Simulation summary

tetragonal BeCuP [P4/nmm] by HSEsol → calculated minimum direct band gap 1.63 eV, mass density 4.64 g cm⁻³
orthorhombic AgBaTbTe3 [Cmcm] by HSE06 (remark: 4f levels left out) → calculated minimum direct band gap 1.63 eV
rhombohedral BaCsF3 [R-3] by r²SCAN → calculated minimum direct band gap 6.49 eV
LiCuS [Ibam] by HSE06 → calculated minimum direct band gap 3.01 eV